formula & space group & system & functional & remark & result \\
\hline
Sr$_{4}$MgZnN$_{4}$ & #65 & V$_{\mathrm{Sr}}^{×}$ (site 2 of 2), 30-atom cell, from the pure elements & GGA-PBEsol & doubtful & defect formation energy 5.01 eV \\
VW$_{2}$NbS$_{8}$ & #25 & neutral vanadium-on-tungsten antisite (site 2 of 2), 24-atom cell, from the pure elements & r2SCAN+rVV10 & doubtful: it includes the strain energy of another functional's geometry & defect formation energy -0.23 eV \\
CuGaSTe & #160 & - & PET-OMAD-S+D3(BJ) (machine-learned potential) & - & E$_{f}$ -0.33 eV/atom \\
Ti$_{5}$CN$_{4}$ & #12 & V$_{\mathrm{Ti}}^{×}$ (next to 6 N), 30-atom cell, from the pure elements & r²SCAN & doubtful: it includes the strain energy of another functional's geometry & defect formation energy 3.30 eV \\